Ti4MnCr in Cmmm, m/n superlattice, m = 1, n = 1 by GGA-PBEsol → ΔEf -0.06 eV atom⁻¹
SrMgCu2 in P4/mmm by HSE (remark: doubtful: it includes the strain energy of another functional's geometry) → ΔEf 0.02 eV atom⁻¹
AgSbSe in Pnma by LAK (remark: doubtful: it includes the strain energy of another functional's geometry) → ΔEf -0.18 eV atom⁻¹
MgY3Al2 in P4/mmm by DFT-LDA (remark: doubtful: it includes the strain energy of another functional's geometry) → ΔEf -0.34 eV atom⁻¹
WCo in Pmma by GGA-PBEsol → ΔEf 0.01 eV atom⁻¹
BeHgSiGeAs4 in I-4, m/n superlattice, m = 1, n = 1 by HSE → ΔEf -0.14 eV atom⁻¹
Cu6TiIn in Pmm2, m/n superlattice, m = 1, n = 1 by HSE → ΔEf 0.00 eV atom⁻¹
SnGeSe4 in I-4, 1 + 1 superlattice by GGA-PBEsol → ΔEf -0.24 eV atom⁻¹